Computed values

ordered Zn0.5Cd0.5SnO3 in R32 by PBEsol => theoretical band gap 0.99 eV
Y4NbN5 in I4, (110) surface, 15.8 Å film by PBEsol => theoretical band gap 0.00 eV
ZrRhP in Pnma by TM => density of states within about 0.4 eV of the Fermi level 0.278 states/eV per atom
Ba4SrGaAl5 in P-6m2 by WC => density of states within about 0.4 eV of the Fermi level 0.676 states/eV per atom
Ti3CrN4 in R-3m, neutral Ti-on-Cr antisite, 32-atom cell by mBEEF => density of states within about 0.4 eV of the Fermi level 0.373 states/eV per atom, spin polarisation near the Fermi level -8.24 %, net spin moment of the cell 5.256 μB, largest spin moment on one atom 2.461 μB
(11-20)-oriented Zr3C surface in R-3m, t_film = 9.7 Å by r2SCAN+D3(BJ)-ATM => work function 3.08 eV
AuO in C2/c by r²SCAN => volume 16.0 Å³ per atom
K4H3F in Pm-3m, O substituting for F, 1 in 4 by WC => net spin moment of the cell 1 μB, largest spin moment on one atom 0.657 μB
Au5AgGa in P4/mmm, Li atom occupying a Ga lattice site, 1/4 substitution by HSE06 (remark: doubtful: it includes the strain energy of another functional's geometry) => substitution energy -0.12 eV
Ti4Rh5Al in P4/mmm by PBEsol => elastic constant C33 283.3 GPa, elastic constant C44 67.96 GPa, Poisson's ratio (Hill average) 0.353, longitudinal speed of sound in a polycrystal 5.934 km/s, transverse speed of sound in a polycrystal 2.832 km/s, elastic Debye temperature 391.7 K
(100)-oriented Rh6CoPt2 surface in C2/m, t_film = 16.2 Å by r²SCAN => mean distance to the nearest neighbour 2.627 Å, distance between the film's outermost nuclei 15.36 Å, shortest distance between two atoms 2.521 Å
ordered Sr0.25Ca0.75Au in P4/mmm, neutral Ca interstitial, 32-atom supercell, referenced to the pure elements by r2SCAN+SOC (remark: doubtful: it includes the strain energy of another functional's geometry) => defect formation energy 2.29 eV
LiAg4Zn4 in I4/mmm by LDA (remark: doubtful: it includes the strain energy of another functional's geometry) => energy of formation -0.10 eV per atom
WSTe, Mo atom occupying a W lattice site (6-fold site) in a sheet, 1/12 substitution by HISS => electron affinity 3.59 eV
Bi3InO6 in R-3, S atom occupying an O lattice site (4-fold site), 1/24 substitution by r²SCAN => theoretical widest gap near the Fermi level 2.455 eV, theoretical gap between filled and empty levels 2.455 eV
Pa3As4 in I-43d, Sb substituting for As, 1 in 16 by HSE06 => density of states within about 0.4 eV of the Fermi level 0.935 states/eV per atom
CaCo2Si2 in I4/mmm by LDA => density of states within about 0.2 eV of the Fermi level 0.433 states/eV per atom
Sc6SeS5 in C2/m by r²SCAN => shortest distance between two atoms 2.522 Å
Pt3Cu4 in I4/mmm, (100) surface, 6.8 Å film by PBEsol => surface energy 2.05 J/m²
Zr3PtPd2Al3 in P-62m, (10-10) surface, 6.0 Å film by r2SCAN+SOC => density of states within about 0.2 eV of the Fermi level 0.658 states/eV per atom
(100)-oriented CaAu2Zn5 surface in Immm, t_film = 9.5 Å by r2SCAN+SOC => theoretical band gap 0.00 eV
TaSi2 in P3_112, Ga atom occupying a Ta lattice site, 1/9 substitution by PBEsol (remark: doubtful: the average over energy may be far from the value at the Fermi level itself, and can even change the other way) => density of states within about 0.4 eV of the Fermi level 0.301 states/eV per atom
YbMn2Ge2 in I4/mmm, neutral Yb vacancy, 25-atom cell by mBEEF (remark: 4f moments left out) => density of states within about 0.4 eV of the Fermi level 0.532 states/eV per atom, spin polarisation near the Fermi level -34.03 %, net spin moment of the cell 24.8 μB, largest spin moment on one atom 2.822 μB
SrPd2InSi in P4/nmm by r²SCAN => lattice constant a 4.395 Å, lattice constant c 10.68 Å
Ru2Ni2Cu3 in R3m, (11-20) surface, 5.1 Å film by r²SCAN (remark: doubtful: the cells may be in different spin or electronic states, so their differences needn't come from the stated change) => surface energy 2.37 J/m²
CoPd8 in I4/mmm by r²SCAN => net moment 0.57 μB per atom
(110)-oriented Sr4Mg5La surface in P4/mmm, t_film = 8.6 Å by PBEsol => density of states within about 0.2 eV of the Fermi level 1.135 states/eV per atom
WRu in Pmma by PET-OMAD-S (machine-learned potential) => volume 14.5 Å³ per atom
Sr2Pd3AlSi4 in C222, Ag substituting for Pd (5-fold site), 1 in 9 by r²SCAN => density of states within about 0.4 eV of the Fermi level 0.357 states/eV per atom
CmSe2 in P4/nmm, Br atom occupying a Se lattice site (8-fold site), 1/16 substitution by HSE06 (remark: doubtful) => net spin moment of the cell 55.23 μB
MgPb4Se5 in C2/m by PBEsol => bulk modulus 54 GPa
PtPdSeS3 in Cm by r2SCAN+D3(BJ) => volume 20.2 Å³ per atom